DFT results

At the HSE06 hybrid DFT level, the point defect Ca_{Al} in aluminum nitride (charge +1, spin 1, about Cs symmetry, nucleus: N with 4 Al at 1.86 to 1.91 Å, 2.8 Å from the atom with the most spin, mean of 2 alike) shows a p-orbital spin population in the atom's PAW sphere of 0.044 electrons.